Task: estimate the rev-vdW-DF2 result for detachment of CO from surface-bound Mo(CO), with both CO and Mo staying adsorbed, on Mo(321).
Answer: Mo-C distance in the transition state (breaking bond) 2.79 Å, magnitude of the transition state's imaginary frequency (rigid slab) 56 cm-1, net Bader charge on the adsorbate in the transition state -0.55 e and zero-point correction to the forward barrier 0.02 eV

Task: estimate the rev-vdW-DF2 result for the decomposition of adsorbed Mo(NH2)(CO)3 to adsorbed Mo(NH2)(CO)2 and CO over the Mo/N-terminated (001) surface of β-Mo2N.
Answer: Mo-C distance in the transition state (breaking bond) 2.75 Å, magnitude of the transition state's imaginary frequency (rigid slab) 7 cm-1, net Bader charge on the adsorbate in the transition state -1.92 e and zero-point correction to the forward barrier 0.01 eV

Task: estimate the rev-vdW-DF2 result for the fragmentation of surface-bound Mo(CO)5 into surface-bound Mo(CO)4 and CO on the silicon-terminated (10-11) face of MoSi2 in its hexagonal form.
Answer: Mo-C distance in the transition state (breaking bond) 2.71 Å, magnitude of the transition state's imaginary frequency (rigid slab) 147 cm-1, net Bader charge on the adsorbate in the transition state -2.84 e and zero-point correction to the forward barrier -0.02 eV